Calculations on Ca4Bi6O13 (Amm2) with r2SCAN yield a gap slope with pressure of -17.7 meV/GPa, a calculated gap slope with log volume of 1.11 eV and a hydrostatic bulk modulus of 62.5 GPa.

With r2SCAN, we obtain for Co4Fe3Mn (Im-3m, No. 229) a nearest neighbours (Fe–Co) of 2.46 Å and a nearest neighbours (Mn–Co) of 2.46 Å.

Calculations on Zn2RhSc (I4/mmm, No. 139) with r2SCAN yield a mean Bader charge (Sc) of 1.57 e, a mean Bader charge (Rh) of -1.15 e and a mean Bader charge (Zn) of -0.21 e.

With r2SCAN, we obtain for Sr3Au4In4 (Immm) a reflectance (450 nm) of 55 %, a reflectance (550 nm) of 51 %, a reflectance (633 nm) of 57 % and a reflectance (650 nm) of 57 %.